r2SCAN+rVV10 gives SrTiO3 (perovskite, 8 f.u. cell, 6 Sn in place of Ti) (one special quasirandom structure, stress-free) (remark: not checked against measurements) an E − 0.25 E(perovskite SrTiO3) − 0.75 E(perovskite SrSnO3) of 25.7 meV per formula unit.